{"formula": "trigonal TaTeS(0001)", "sg": "P3̄m1", "xc": "optB86b-vdW", "work function [eV]": 4.98}